r²SCAN shifted to the HSE06 gap run on Tl2RuF6 in C2/m, monoclinic finished: long-wavelength index of refraction = 1.82, ion-clamped dielectric constant = 3.31, real refractive index (589 nm) = 1.86, zero-frequency electronic birefringence Δn(0) = 0.034, 589 nm birefringence = 0.026, threshold energy for direct absorption of 1 per micrometer = 2.52 eV
r²SCAN+U+rVV10 shifted to the HSE06 gap run on PuTiCl6 in C2/m, monoclinic finished: long-wavelength index of refraction = 1.89, ion-clamped dielectric constant = 3.56, real refractive index (589 nm) = 1.95, zero-frequency electronic birefringence Δn(0) = 0.136, 589 nm birefringence = 0.179, threshold energy for direct absorption of 1 per micrometer = 2.68 eV